Crystal & Symmetry & Theory & Formation energy per atom [eV per atom] \\
\hline
triclinic C$_{20}$H$_{14}$O$_{2}$ & P$\bar{1}$ & r2SCAN+rVV10 & -0.11 \\
tetragonal ScMg$_{2}$ & I4$_{1}$/amd & r2SCAN & -0.01 \\